Computed values

We ran r2SCAN+D3(BJ) on C11H17NSe3 [No. 1] and found that its average volume per atom is 10.3 Å³ per atom.
We ran HSE12s on Li5Sc4Zr [No. 123] and found that its average volume per atom is 20.8 Å³ per atom.
When CsMnBr3 [Pm-3m] (on the lattice of CsMnCl3) is calculated with GAM, the net magnetization is 0.00 μ_B/atom.
When Ge2HfO8Zr [No. 111] is calculated with DFT-PBEsol, the average volume per atom is 10.5 Å³ per atom.